Q: What does r²SCAN+rVV10 give for Sn3Si2Ge11 (Pm, no. 6)?
A: The energy relative to the composition-weighted average of Sn5Ge11 and Si5Ge11 in their Pm forms is 14.97 meV atom⁻¹.